Calculated properties

Ir(111) with a quarter monolayer of O adsorbed at fcc hollows in a (2×2) pattern, S atom (bonded to H and C, and to Ir of the surface) of intact adsorbed EtSH, coverage 0.98 per nm² by PBEsol ΔSCF on r2SCAN+rVV10 geometries (remark: its lab check passed, but had no case like this) => S 2p3/2 binding energy (referenced to the Fermi level, calibrated to one measured line) 163.47 eV
bare NiSi (010) substrate (Pnma axes, b < a, c), S atom (bonded to H and C, and to Ni of the surface) of intact adsorbed MeSH, coverage 0.89 per nm² by PBEsol ΔSCF on r2SCAN+rVV10 geometries (remark: its lab check passed, but had no case like this; the thin slab distorts; the surface is metastable, as it has a lower form; at best metastable, as a reacted form is lower) => S 2p3/2 binding energy (referenced to the Fermi level, calibrated to one measured line) 163.86 eV
α-cristobalite SiO2(101) with 4.9 Q³ silanols/nm², S atom (in Cl3HMoS; bonded to H and Mo) of the adsorbed product of the step O-MoCl4* + H2S → O-MoCl3(SH)* + HCl (earlier: MoCl5 binds at O-H and loses Cl as HCl), coverage 0.61 per nm² by HSE06 ΔSCF on r2SCAN+rVV10 geometries (remark: its lab check passed, but had no case like this; the product may have lower forms) => EB(S 2p3/2) (adsorbate-free surface E_vac = 0, calibrated to one experimental line) 169.11 eV
clean Mo(110), S atom (in C4H9S; bonded to C, and to 3 Mo of the surface) of reacted BuSH (split into C4H9S (on Mo) and H (on Mo)), coverage 0.89 per nm² by r2SCAN ΔSCF on r2SCAN+rVV10 geometries (remark: its lab check passed, but had no case like this; other products may be lower) => S 2p3/2 binding energy (referenced to the Fermi level, calibrated to one measured line) 162.71 eV
Ru(0001), with a full layer of H in fcc hollows, S atom (in CHOS; bonded to C, and to 3 Ru of the surface) of reacted COS (turned into CHOS (with H from the slab, on Ru)), coverage 0.99 per nm² by PBEsol ΔSCF on r2SCAN+rVV10 geometries (remark: its lab check passed, but had no case like this; other products may be lower) => S 2p3/2 binding energy (referenced to the Fermi level, calibrated to one measured line) 162.36 eV
single-layer WS2 with an amorphous HfO2 overlayer, mean line of the regular S atoms inside the monolayer WS2 in a stack by HSE06 ΔSCF on HSE06+D3(BJ) geometries (remark: one small model of the interface) => core-level S 2p3/2 binding energy (from the valence band maximum of monolayer WS2, calibrated to one measured line) 161.30 eV
gaseous sulfuryl chloride (SO2Cl2), S atom (bonded to 2 O and 2 Cl), isolated molecule by HSE06 ΔSCF on r2SCAN+rVV10 geometries => S 2p3/2 core ionization energy (vacuum-level reference, calibrated using one measured peak) 176.18 eV, S 2p3/2 chemical shift referenced to the sulfur atom bonded to 2 H in the free H2S molecule 5.98 eV
clean Rh(111), S atom (bonded to O and 2 Cl, and to Rh of the surface) of intact adsorbed SOCl2, coverage 1.01 per nm² by RPBE ΔSCF on r2SCAN+rVV10 geometries (remark: at best metastable, as a reacted form is lower) => S 2p3/2 binding energy (referenced to the Fermi level, calibrated to one measured line) 165.22 eV
RuAl(110) (clean surface), S atom (bonded to H and C, and to 2 Ru of the surface) of intact adsorbed MeSH, coverage 1.00 per nm² by r2SCAN ΔSCF on r2SCAN+rVV10 geometries (remark: its lab check passed, but had no case like this; at best metastable, as a reacted form is lower) => S 2p3/2 binding energy (referenced to the Fermi level, calibrated to one measured line) 164.23 eV
gaseous dimethyl sulfide (Me2S), S atom (bonded to 2 C), isolated molecule by RPBE ΔSCF on r2SCAN+rVV10 geometries => S 2p3/2 core ionization energy (vacuum-level reference, calibrated using one measured peak) 168.92 eV, S 2p3/2 chemical shift referenced to the sulfur atom bonded to 2 H in the free H2S molecule -1.28 eV
hydroxyl-terminated hexagonal La2O3(0001) with a surface OH density of 10.0 nm⁻², S atom (in CH3O3S; bonded to 3 O and C) of the adsorbed product of the step OH* + MeSO3H → O3SMe* + H2O, coverage 0.83 per nm² by PBEsol ΔSCF on r2SCAN+rVV10 geometries (remark: its lab check passed, but had no case like this; one of several forms of this termination; the surface is metastable, as it has a lower form; the product may have lower forms; a little less sure, as it converged slowly) => EB(S 2p3/2) (adsorbate-free surface E_vac = 0, calibrated to one experimental line) 172.18 eV
bare NiAl(110), S atom (bonded to 2 C, and to Ni of the surface) of intact adsorbed thiophene, coverage 1.08 per nm² by r2SCAN ΔSCF on r2SCAN+rVV10 geometries (remark: its lab check passed, but had no case like this) => S 2p3/2 binding energy (referenced to the Fermi level, calibrated to one measured line) 163.12 eV
gaseous benzenethiol (PhSH), S atom (bonded to H and C), isolated molecule by HSE06 ΔSCF on r2SCAN+rVV10 geometries => S 2p3/2 core ionization energy (vacuum-level reference, calibrated using one measured peak) 169.42 eV, S 2p3/2 chemical shift referenced to the sulfur atom bonded to 2 H in the free H2S molecule -0.78 eV
zinc-blende ZnS(110), with one H2S for each top Zn, a third of them split into SH and H, surface S atom (bonded to 3 Zn; accepting an H bond from S; 1.9 Å below the surface's top heavy atom; one of 4 alike) by HSE06 ΔSCF on r2SCAN+rVV10 geometries (remark: its lab check passed, but had no case like this; the surface is metastable, as it has a lower form) => S 2p3/2 core ionization energy (vacuum-level reference, calibrated using one measured peak) 166.08 eV, S 2p3/2 CLS relative to the substrate component -0.28 eV
bare non-crystalline InGaZnO4, S atom (bonded to 2 H, and to Ga of the surface; donating an H bond to O) of intact adsorbed H2S, coverage 0.86 per nm² by PBEsol ΔSCF on r2SCAN+rVV10 geometries (remark: its lab check passed, but had no case like this; one small patch, and a learned potential made the glass; at best metastable, as a reacted form is lower) => EB(S 2p3/2) (adsorbate-free surface E_vac = 0, calibrated to one experimental line) 169.47 eV
silicon (100) surface in the 2×1 reconstruction with one chlorine atom bonded to each dimer atom, S atom (bonded to 2 Si of the surface) of adsorbed atomic S, coverage 0.85 per nm² by HSE06 ΔSCF on r2SCAN+rVV10 geometries (remark: its lab check passed, but had no case like this; a bond of the surface opens) => EB(S 2p3/2) (adsorbate-free surface E_vac = 0, calibrated to one experimental line) 167.49 eV